Q: What does DFT-PBEsol give for Zn substituting for Pd (next to 8 Zr) in HfZr3Pd2 (space group P4mm) (1 in 8)?
A: The density of states N(E) averaged over approximately E_F ± 0.4 eV is 0.716 states/eV per atom.

Q: What does r2SCAN+SOC give for v_Cu⁰ (site 3 of 4) in Pt₂NiCu₅ intermetallic (space group Pmmm) (32-atom cell)?
A: The density of states N(E) averaged over approximately E_F ± 0.4 eV is 0.846 states/eV per atom.